## step NH3* + O* → NH2* + OH* on the Si-terminated (112) facet of the tetragonal phase of MoSi2
harmonic transition-state theory on r2SCAN+rVV10//rev-vdW-DF2 results
remark: the same calculation in rev-vdW-DF2 missed its lab check on barriers; the surface itself rearranges; the barrier may be too low, as DFT didn't follow the whole path
log10 k_b (s⁻¹ per site, unit coverages) at 300 °C: 4.7

## the reaction SiH2I* → SiH2* + I* on Si-terminated NbSi2(10-12)
harmonic transition-state theory on optB88-vdW//rev-vdW-DF2 results
remark: the same calculation in rev-vdW-DF2 missed its lab check on barriers; the saddle has no imaginary mode on a rigid slab
log10 k_b (s⁻¹ per site, unit coverages) at 300 °C: 8.0

## RuHCl(CO)3* dissociation to RuCl(CO)3* + H* at the (0001) surface of ruthenium
harmonic transition-state theory on r2SCAN+rVV10//rev-vdW-DF2 results
remark: the same calculation in rev-vdW-DF2 missed its lab check on barriers
log10 k_b (s⁻¹ per site, unit coverages) at 300 °C: 5.8

## Rh(cyclo-CCHCHCHCH)(CO)2* → Rh(CO)2* + cyclo-CCHCHCHCH* on Rh(111)
harmonic transition-state theory on RPBE//rev-vdW-DF2 results
remark: the saddle has no imaginary mode on a rigid slab
log10 k_b (s⁻¹ per site, unit coverages) at 300 °C: 11.4

## H2O* + O* → 2 OH* on the Mo(110) surface
harmonic transition-state theory on r2SCAN+rVV10//rev-vdW-DF2 results
remark: the same calculation in rev-vdW-DF2 missed its lab check on barriers
log10 k_b (s⁻¹ per site, unit coverages) at 300 °C: 8.4

## Si3H8* → SiH3SiHSiH3* + H* on Si-terminated C54-TiSi2(111) with 10.3 Cl/nm² preadsorbed, 1.36 nm² cell
harmonic transition-state theory on rev-vdW-DF2 results
remark: this method missed its lab check on clean surfaces' barriers; the surface itself rearranges; the layer rearranges into a lower form than its reference; an adsorbed state may be short-lived; the layer rearranges into a higher form than its reference, and a lower one may exist; the layer has a lower arrangement that the search missed; counts from the reactant's rearranged layer; the top may be too high, as its layer is in a higher form than the reactant's; may include a further rebuilding of the surface
log10 k_b (s⁻¹ per site, unit coverages) at 300 °C: -1.8

## the reaction Mo(NH2)Br4* → Mo(HBr)(NH)Br3* on Mo/N-terminated β-Mo2N(001)
harmonic transition-state theory on r2SCAN+rVV10//rev-vdW-DF2 results
remark: the same calculation in rev-vdW-DF2 missed its lab check on barriers
log₁₀ of the backward rate constant k_b (s⁻¹) at 300 °C: 10.1

## Ti(NH3)Cl4(ads) → TiCl4(ads) + NH3(ads) on mixed-terminated (N/Ti) TiN(100)
harmonic transition-state theory on r2SCAN+rVV10//rev-vdW-DF2 results
remark: the same calculation in rev-vdW-DF2 missed its lab check on barriers; a lower minimum than the products' lies just after the saddle; only an estimate, as no saddle converged
log10 k_b (s⁻¹ per site, unit coverages) at 300 °C: 7.5